{"compound": "Mg-doped Σ19(331)[1-10] symmetric tilt GB of fcc Al", "system": "solute on the Al site 1.9 Å away from the interface plane, boundary area of 0.87 nm² per solute atom", "method": "DFT-r2SCAN", "remark": "this method missed its lab check", "segregation energy relative to a substitutional site in bulk Al (negative = favorable segregation) [eV]": -0.19}
{"compound": "antipolar Pbca phase of HfO₂ with La substituted on 6.25% of the cation sites and 1.56% of the O sites vacant for charge compensation", "system": "film constrained in plane to the (001) net of the polar phase, biaxially strained by -2%, own lowest-energy orientation, alloy modeled by one Hf₃₀La₂O₆₃ SQS", "method": "HSE06 on r2SCAN+rVV10 geometries", "remark": "not checked against measurements", "ΔE_HOMO relative to the polar Pca2_1 film, aligned at the anions [eV]": -0.08, "conduction band minimum relative to that of the polar Pca21 film (aligned at the anions) [eV]": 0.00}
{"compound": "bare (001) surface of monoclinic HfO₂", "system": "surface Hf atom (bonded to 4 O, and to Cl of the adsorbate; 0.9 Å below the adsorbate-free surface's top heavy atom) beside intact adsorbed SiMe3Cl, 0.95 nm⁻² coverage", "method": "r2SCAN ΔSCF on r2SCAN+rVV10 geometries", "remark": "its lab check passed, but had no case like this; the surface is metastable, as it has a lower form; at best metastable, as a reacted form is lower; a bond of the surface opens; less sure for a transition metal in a compound", "binding energy offset of the hafnium 4f7/2 photoemission peak from the substrate's own peak [eV]": 0.26, "initial-state contribution to the Hf 4f7/2 core-level shift relative to the substrate peak [eV]": 0.08, "screening component of the substrate-referenced hafnium 4f7/2 binding-energy shift [eV]": 0.18}
{"compound": "Al₇BN₈", "space_group": "Cm, monoclinic", "system": "gadolinium on the boron site, ordered alloy, chemical potentials referenced to the elemental phases", "method": "rev-vdW-DF2 with HSE06 band edges", "remark": "not converged with the cell's size; the guest's 4f shell is frozen; not checked against measurements", "energy of defect formation with the Fermi level at the gap centre [eV]": -1.27, "preferred defect charge q with the electron chemical potential at mid-gap [e]": 0.00}
{"compound": "hydroxylated anatase TiO2(001), with 4.7 terminal OH per nm²", "system": "P atom (bonded to 3 O and C) of intact adsorbed BuPO3H2, coverage 0.78 per nm²", "method": "r2SCAN ΔSCF on r2SCAN+rVV10 geometries", "remark": "its lab check passed, but had no case like this; the real surface's full reconstruction is left out", "EB(P 2p3/2) (adsorbate-free surface E_vac = 0, calibrated to one experimental line) [eV]": 139.16}
{"compound": "the aqueous conversion of [Mo(C6H6O7)(OH)2(H2O)] (distorted octahedral, triplet, ligand bound by 1 alcohol OH and 2 carboxyl O, protonated at carboxyl O and coordinated alcohol O) to [MoO(C6H6O7)(H2O)2] (octahedral, singlet, ligand bound by 1 alcohol O and 2 carboxyl O, protonated at carboxyl O ×2)", "system": "balanced by liquid water; ligand, in any protonation state: citrate", "method": "PBE0-D3(BJ)/SMD//B3LYP-D4 with no outer waters", "remark": "not checked against measurements", "standard Gibbs energy difference (products − reactants) at 25 °C [kJ/mol]": 18.5}
{"compound": "amorphous In-Ga-Zn-O (In:Ga:Zn = 1:1:2)", "system": "O atom (bonded to 1 In, 1 Ga and 2 Zn; 3.57 Å from the defect) at an O vacancy (charge +2; the missing O was bonded to 2 In and 2 Zn; nearest metals Zn at 2.3 Å, In at 2.3 Å, In at 2.4 Å, Zn at 2.9 Å and Zn at 3.2 Å)", "method": "LAK on r2SCAN geometries", "remark": "such values missed their lab check; a learned potential made the glass; includes a lasting rearrangement of the glass", "oxygen-17 quadrupolar coupling C_Q [MHz]": 4.00}
{"compound": "CaTiO₃–CaHfO₃ perovskite superlattice with (111) orientation", "system": "(m, n) = (3, 1) cation layers, stress σ = 0, space group P21/c", "method": "DD-PBE0 on r2SCAN+rVV10 geometries", "remark": "not checked against measurements", "theoretical band gap [eV]": 4.27}